Calculated properties

LAK on r²SCAN geometries gives a Zn atom (bonded to 4 O; 3.48 Å from the defect) at an O vacancy (charge 0; the missing O was bonded to 3 In and 1 Ga; nearest metals In at 2.0 Å, Ga at 2.0 Å, In at 2.2 Å, In at 2.5 Å and Zn at 3.5 Å) in amorphous InGaZnO4 of low density (4.75 g/cm³) (remark: such values missed their lab check; a learned potential made the glass) a ⁶⁷Zn NMR quadrupolar coupling parameter C_Q of -16.6 MHz.